DFT results

According to HSE06, MgHg₂Zn₂Se₅ (No. 119) has a length of lattice vector a of 4.194 Å, a c of 29.78 Å, a theoretical density of 6.029 g cm⁻³, a mean nearest-neighbour (NN) spacing of 2.547 Å and a smallest interatomic separation of 2.490 Å.
At the PBEsol level, CsCl-type ScAg (110) (12.0 Å thick film) shows a work function φ of 3.7 eV.
According to r2SCAN, a P-for-As substitution (PAs) in Sr₂Ru₂As₂N (No. 12) (1/8 substitution) has a D(E) averaged from about 0.4 eV below to about 0.4 eV above EF of 0.473 states/eV per atom.
At the r2SCAN level, a neutral Al-on-Cu antisite (AlCu) (next to 5 Al and 3 Ni) in Pt₂NiCu₂Al₇ (No. 8) (supercell of 36 atoms) shows an average outward relaxation of the first-neighbor shell around the defect of 0.078 Å and a largest displacement magnitude among host-lattice atoms of 0.216 Å.